- monoclinic ZrO2 in P21/c, Ca on Zr's site next to Cl on O's site, charge 0, spin 1/2, on the O site with 3 Zr at a mean 2.09 Å, about C1 symmetry, nucleus: Zr with 7 O at 2.06 to 2.24 Å, 2.22 Å from the atom with the most spin: HSE (remark: this charge is never the stable one; the isotropic part lacks core polarization) axial ⁹¹Zr hyperfine coupling b (A∥ = a + 2b) -0.80 MHz